First-principles data

Formula  Symmetry  Theory  Result
WB4  P63/mmc  r²SCAN  electric field gradient V_zz at W -14.6 ×10²¹ V/m²; (V_xx − V_yy)/V_zz at the W site 0.00
Cs4Au3  I-43d  r²SCAN  V/N 45 A^3/atom